| formula | system | functional | remark | electromechanical coupling kt² [%] |
|---|---|---|---|---|
| wurtzite GaN with Ca on 33.3% of the cation sites and Nb on 16.7% of the cation sites | stress-free, one quasi-random Ga24Ca16Nb8N48 cell | DFT (PBEsol) | not checked against measurements; functionals disagree widely | 7.7 |
| Y-substituted wurtzite AlN (8.33% cation-site substitution) | (0001) film, ε_xx = ε_yy = +3%, single SQS cell (Al44Y4N48) | DFT (PBEsol) | the same calculation in r2SCAN+rVV10 missed its lab check | 20.2 |
| wurtzite-type AlN with boron substituted on 12.5% and lanthanum on 12.5% of the cation sites | fully relaxed Al36B6La6N48 supercell, one special quasi-random structure | r2SCAN+rVV10 | this method missed its lab check | 7.2 |
| wurtzite-type AlN with zinc substituted on 8.33% and hafnium on 8.33% of the cation sites | fully relaxed Al40Zn4Hf4N48 supercell, one special quasi-random structure | r2SCAN+rVV10 | this method missed its lab check | 8.7 |